DFT results

| Compound | System | Method | Remark | lg K for complex formation at 25 °C |
|---|---|---|---|---|
| [Au(H2O)4]³⁺(aq) + C3H3N2⁻(aq) ⇌ [Au(C3H4N2)(OH)(H2O)2]²⁺(aq) + H2O | ligand, in any protonation state: pyrazole | PBE0-D3(BJ)/SMD//B3LYP-D4 with no outer waters | the same calculation in ωB97M-V/SMD missed its lab check; the method's mean absolute error on like measurements is 8.8 log units | 54.1 |
| [In(H2O)6]³⁺ + C3H4N2 ⇌ [In(C3H4N2)(H2O)5]³⁺ + H2O in water | ligand, in any protonation state: imidazole | DLPNO-CCSD(T)/CBS//B3LYP-D4 plus ωB97M-V/SMD solvation with no outer waters | the same calculation in ωB97M-V/SMD missed its lab check; the method's mean absolute error on like measurements is 9.5 log units | 7.0 |
| the aqueous equilibrium [Ga(H2O)6]³⁺ + C5HF6O2⁻ ⇌ [Ga(C5HF6O2)(H2O)4]²⁺ + 2 H2O | ligand, in any protonation state: hexafluoroacetylacetonate | LC-ωPBE-D3(BJ)/SMD//B3LYP-D4 with no outer waters | the same calculation in ωB97M-V/SMD missed its lab check; the method's mean absolute error on like measurements is 8.8 log units | 10.3 |
| the aqueous equilibrium [AlF3(H2O)3] + F⁻ ⇌ [AlF4(H2O)2]⁻ + H2O | - | LC-ωPBE-D3(BJ)/SMD//B3LYP-D4 with no outer waters | the same calculation in ωB97M-V/SMD missed its lab check; the method's mean absolute error on like measurements is 8.8 log units | 14.9 |
| Cl⁻ binding to [FeCl(H2O)5]⁺ in water (giving [FeCl2(H2O)4] + H2O) | - | r2SCAN-D4/SMD//B3LYP-D4 with no outer waters | the same calculation in ωB97M-V/SMD missed its lab check; the method's mean absolute error on like measurements is 8.8 log units | 5.8 |
| the aqueous equilibrium [Ca(H2O)8]²⁺ + F⁻ ⇌ [CaF(H2O)7]⁺ + H2O | - | r2SCAN-D4/SMD//B3LYP-D4 with 12 explicit outer waters | the same calculation in ωB97M-V/SMD missed its lab check; the method's mean absolute error on like measurements is 1.9 log units | 3.7 |
| [Au(H2O)4]³⁺(aq) + C2H3O2⁻(aq) ⇌ [Au(C2H4O2)(OH)(H2O)2]²⁺(aq) + H2O | ligand, in any protonation state: acetate | PBE0-D3(BJ)/SMD//B3LYP-D4 with no outer waters | the same calculation in ωB97M-V/SMD missed its lab check; the method's mean absolute error on like measurements is 8.8 log units | 29.1 |
| reaction [Pb(H2O)6]²⁺ + C6H5N3 ⇌ [Pb(C6H5N3)(H2O)4]²⁺ + 2 H2O in aqueous solution | ligand, in any protonation state: benzotriazole | PBE0-D3(BJ)/SMD//B3LYP-D4 with no outer waters | the same calculation in ωB97M-V/SMD missed its lab check; the method's mean absolute error on like measurements is 8.8 log units | -0.3 |